NbSTe (P3m1) | HSE06 hybrid DFT | N(E) within ~0.2 eV of EF 0.657 states/eV per atom